Calculated properties

- Si at the coincidence interface of Ir(111) with Si-terminated 3C-SiC(111), one solute atom per 0.77 nm², matched at 4:3 surface cells, rotated by 30°, SiC strained by 1.9% and 1.9%: RPBE (remark: the same calculation in r2SCAN missed its lab check; an idealized interface, with no sites tried inside the SiC; the conductor would break within itself first) Rice-Wang ΔW_sep per solute, solute retained on the cleaved Ir surface (< 0 embrittling) -0.29 eV